SrZrAsPO8 (Cm) was studied in r2SCAN (remark: doubtful: the cell and its end members may not have kept one structure), where its E_mix (ref. SrZrP2O8 and SrZrAs2O8, both C2/m) equals 3.794 meV atom⁻¹.